Calculated properties

At the DFT-HSE06 level, the ordered Mg0.5Cd0.5S(11-20) surface (P3m1) (film thickness 6.2 Å) shows an ionization potential of 6.9 eV.

At the HSE06@PBE level, a two-dimensional structure of ordered MoTe1.5S0.5 (Cm) (1 ML) (remark: doubtful) shows an ionization potential of 5.3 eV.

At the DFT-PBEsol level, the ordered TlAl0.5In0.5Se2(100) surface (I-42m) (film thickness 4.0 Å) shows an ionization potential of 5.6 eV.

At the rSCAN level, a sheet of Ga4Te2SeS (remark: doubtful) shows an ionization potential of 5.9 eV.

Experimentally, CuInS2 (I-42d) has an ionisation energy of 5.05 eV. According to PBEsol+U, the chalcopyrite copper indium disulfide(110) surface (I-42d) (film thickness 9.9 Å) has an ionization potential of 5.5 eV.

According to DFT (LDA), a sheet of CdPbO2 (P4mm) (2 layers) (remark: doubtful) has an ionization potential of 3.9 eV.

At the HSE06+D3(BJ) level, a (111)-oriented film of argentous oxide (approximately 11 Å thick, with S on the outermost O sites) shows an ionization potential of 5.9 eV.

At the WC level, the rocksalt calcium monotelluride(001) surface (film thickness 9.4 Å) shows an ionization potential of 4.5 eV.

At the DFT-PBEsol level, the Al3NPSb(010) surface (Cm) (film thickness 5.4 Å) shows an ionization potential of 5.0 eV.

According to HSE06@PBE, a two-dimensional structure of Au2WS4 (P-42m) (number of layers: 3) has an ionization potential of 5.5 eV.

According to HSE06@PBE, the tantalum(V) oxide(010) surface (Pmmn) (film thickness 13.0 Å) has an ionization potential of 6.8 eV.

According to DFT-PBE, the Sn2CdSeTe2(010) surface (P21/m) (film thickness 4.4 Å) has an ionization potential of 5.0 eV.